At the HSE06 with spin-orbit coupling where it matters, at 300 K level, tetragonal AgAlMg₂Se₄ [#121] shows a HSE06 hole DOS mass of 4.11 m₀.
At the r²SCAN level, the (102) surface of anatase-type ZrO2 [I41/amd] shows a surface energy per unit area of 1.22 J m⁻². Experiment gives ZrO2 (monoclinic, P21/c) a mean surface energy of 2.9 J/m² (surface enthalpy, hydrated surface, averaged over facets, calorimetry on nanoparticles).
According to r2SCAN+rVV10, the (121) surface of U8NbMo2Tc [Pmmm] has a surface energy per unit area of 2.51 J m⁻².
At the r²SCAN level, hexagonal IrNTc₂ (0001) [#187] shows a work function of 5.78 eV.
At the r2SCAN+rVV10 level, monoclinic In₃MgP₅Sn [#8] shows a density of 4.23 g/cm^3, a decomposition energy (negative if stable) of 18 meV atom⁻¹ and an E_coh per atom of 3.45 eV atom⁻¹.
At the r2SCAN+rVV10, at 300 K with vibrations level, rhombohedral Ag₂AsSc₃Te₄ [#166] shows a V(300 K) from r2SCAN with phonon contributions of 26.92 Å^3/atom.
According to r2SCAN+rVV10, trigonal In₃Se₄ [#164] has a mean atomic volume of 28.9 Å^3/atom.
According to r²SCAN, TiNb4O5 [P4/mmm] has a B_0 of 253 GPa.
According to r2SCAN+U, Ba2V3O9 [P21] has a maximum local magnetic moment of 0.72 μ_B, a spontaneous magnetization of 0.00 T and a min(E_non-FM) − E_FM of -2 meV per magnetic atom.
According to HSE06, rhombohedral Al₆O₁₂Te [#148] has a mean atomic volume of 8.8 Å^3/atom.
At the r2SCAN+rVV10 level, orthorhombic ordered GeAs₁.₅P₀.₅ [#25] (temperature: 300) shows a c-axis lattice thermal conductivity at room temperature from the Boltzmann transport equation with r2SCAN of 3.13 W/(m K).
According to r²SCAN, monoclinic Br₆Na₃Y [#14] has a B_0 of 19 GPa.
At the HSE06+D3 level, SiTe [Pnma] shows a calculated min. direct gap of 0.36 eV, a density of 5.15 g/cm^3 and a decomposition energy (negative if stable) of 225 meV atom⁻¹.
According to r2SCAN+rVV10, tetragonal As₂Ga₃LiSe₂ [#115] has a B_0 of 55 GPa.
According to a fit to the RPA's screening (on r2SCAN's bands), zinc blende AlP [#216] has an inverse screening radius of 1.21 Å⁻¹.
According to strained cells' levels (r2SCAN, without spin-orbit coupling), monoclinic HgMg₂Sb₄Zn [#4] (temperature: 600, bands: hse06, carriers: electrons, doping: 19) has a conduction-band deformation potential of 1.8 eV.